DFT results

Q: What does r2SCAN+rVV10 give for one W atom on a free-standing trigonal-prismatic (1H) MoSe2 monolayer with two adjacent Se top-bottom pairs missing (at the global minimum of the potential energy surface) (remark: a lower state that displaces an atom of the sheet isn't counted)?
A: The distance from the sheet's mid-plane is 0.12 Å, the net atomic charge of W from Bader analysis is 0.82 e, the μ_W (Hirshfeld) is 0.00 μB, the total spin magnetic moment is 0 μB, the d_min(W–Mo) is 2.45 Å and the d_min(W–Se) is 2.52 Å.

Q: What does r2SCAN+rVV10 give for a single Rh adatom on suspended graphene containing a divacancy with its 4 edge atoms alternately replaced by N and O (adatom at its binding site) (remark: this method missed its lab check)?
A: The distance from the sheet's mid-plane is 1.13 Å.